Calculated properties

## (C4N4S4Cl2)(PF6) in C2/c
r²SCAN+rVV10 results
calculated bandgap energy: 0.40 eV

## Ti3Cu2Au2 intermetallic in I4/mmm
DFT (r2SCAN) results
magnitude of CQ(Au): 224 MHz
highest nuclear quadrupole resonance frequency of gold: 112 MHz

## Rb4HgF6 in R-3c
DFT (r2SCAN) results
principal component of the electric field gradient at the mercury site: -0.047 ×10²¹ V/m²
EFG asymmetry (Hg): 0.00
magnitude of CQ(Hg): 0.443 MHz
highest nuclear quadrupole resonance frequency of mercury: 0.222 MHz

## Ba4Pt in P2/m
r²SCAN+rVV10 results
avg. Bader vol. (Ba): 53.7 Å³
avg. Bader vol. (Pt): 47.1 Å³